DFT results

Ta₂NbP₃ (tantalum niobium phosphide) (#38) by SevenNet-0 (machine-learned potential) -> enthalpy of formation -0.91 eV/atom
TaRu2 (Fd-3m) by DFT-PBE -> enthalpy of formation -0.06 eV/atom
RbLaS2 (R-3m), -2.4% biaxial strain in the (10-10) plane by DFT-PBEsol -> static εr 12.1
HfTi₂MoN₄ (hafnium titanium molybdenum nitride) (#156) by PET-MAD-S 1.6 (machine-learned potential) -> cell volume per atom 10.1 A^3/atom
HgBe3S2Se2 (Pmm2), +1% biaxial strain in the (010) plane by DFT-PBEsol -> cell volume per atom 18.3 A^3/atom
BeCl₂ (beryllium chloride) (#72), at the lattice parameters of BeBr₂ by r²SCAN+D3(BJ) (remark: without LO-TO splitting) -> highest Γ-point phonon frequency 651 1/cm
Ce₂TeI₂, two-dimensional (2D) nanosheet by DFT (LDA) -> mean NN distance 3.095 Å, distance between the outermost atomic planes 7.498 Å, cell length a 4.290 Å, average nearest-neighbor distance at the 6-coordinate Ce site 3.108 Å
zinc-blende ZnSe (F-43m) by DFT-r2SCAN -> calculated direct gap Eg,dir 1.948 eV [experimental value: band gap = 2.8 eV (cubic)]